DFT results

compound	case	theory	remark	result
transfer of CH2CHCHCH from adsorbed Rh(CH2CHCHCH) to the Rh(100) surface, leaving a Rh adatom	-	harmonic transition-state theory on r2SCAN+rVV10//rev-vdW-DF2	the same calculation in rev-vdW-DF2 missed its lab check on barriers	base-10 logarithm of the forward reaction rate constant in s⁻¹ at 200 °C 9.3; base-10 logarithm of the forward reaction rate constant in s⁻¹ at 300 °C 9.9; base-10 logarithm of the forward reaction rate constant in s⁻¹ at 400 °C 10.2; 300 °C reverse rate constant per site at unit coverages, log10(k/s⁻¹) 9.8
the reaction ScBr3* → ScBr2* + Br* on Al/Sc-terminated Al3Sc(111) precovered with 16.4 Al per nm²	1.16 nm² cell	harmonic transition-state theory on optB88-vdW//rev-vdW-DF2	the same calculation in rev-vdW-DF2 missed its lab check on clean surfaces' barriers; the surface itself rearranges; the barrier may be too high, as the path starts above the reactants' lowest state; may be too fast, as any rise to the separated fragments isn't counted	base-10 logarithm of the forward reaction rate constant in s⁻¹ at 200 °C 0.6; base-10 logarithm of the forward reaction rate constant in s⁻¹ at 300 °C 2.7; base-10 logarithm of the forward reaction rate constant in s⁻¹ at 400 °C 4.2
reaction Ti(CH3CH(CH3)O)2* → Ti(CH3CH(CH3)O)(CH3C(CH3)O)* + H* on Si/Ti-terminated C54-TiSi2(131) (axes a < b < c)	-	harmonic transition-state theory on r2SCAN+rVV10//rev-vdW-DF2	the same calculation in rev-vdW-DF2 missed its lab check on barriers; the barrier may be too low, as DFT didn't follow the whole path	base-10 logarithm of the forward reaction rate constant in s⁻¹ at 200 °C 3.7; base-10 logarithm of the forward reaction rate constant in s⁻¹ at 300 °C 5.2; base-10 logarithm of the forward reaction rate constant in s⁻¹ at 400 °C 6.3; 300 °C reverse rate constant per site at unit coverages, log10(k/s⁻¹) 8.3
reaction Ru(acac)2(CO)2* + O* → Ru(acac)2(CO)* + CO2* on Ru(10-15) precovered with 5.9 O per nm²	1.69 nm² cell, acac: acetylacetonate	harmonic transition-state theory on rev-vdW-DF2	this method missed its lab check on clean surfaces' barriers; the layer rearranges into a higher form than its reference, and a lower one may exist; the search may have missed a lower arrangement of the layer; the barrier may be too low, as DFT didn't follow the whole path; DFT didn't follow the whole path; may be too fast, as any rise to the separated fragments isn't counted	log10(kf/s⁻¹) at 200 °C, per site at unit coverages -5.8; log10(kf/s⁻¹) at 300 °C, per site at unit coverages -2.4; log10(kf/s⁻¹) at 400 °C, per site at unit coverages 0.0